Simulation summary

| Crystal | Space group | System | Theory | Remark | Maximum zone-center phonon frequency (no LO-TO splitting) [cm⁻¹] |
|---|---|---|---|---|---|
| As3In4N | P3m1 | at a pressure of 3 GPa | GFN1-xTB (tight binding) | without LO-TO splitting | 440 |
| Rh-Sn compound RhSn2 | Fm-3m | -1% (001) biaxial strain | DFT (PBEsol) | without LO-TO splitting | 168 |
| MgSnTe2 | R-3m | at 2 GPa | r2SCAN meta-GGA | without LO-TO splitting | 259 |
| Mg5ZnO6 (magnesium zinc oxide) | R32 | -0.5% (0001) biaxial strain | DFT (PBEsol) | without LO-TO splitting | 552 |